Computed values

formula	symmetry	functional	result
ScInCrF6	C2, No. 5	r²SCAN+U and HSE06	static k value 10.6
painite (CaAl9ZrO15(BO3))	-	r2SCAN	average vibrational frequency of the calcium atoms 197 cm^-1; average vibrational frequency of the aluminum atoms 430 cm^-1; average vibrational frequency of the zirconium atoms 252 cm^-1; average vibrational frequency of the boron atoms 930 cm^-1; average vibrational frequency of the oxygen atoms 529 cm^-1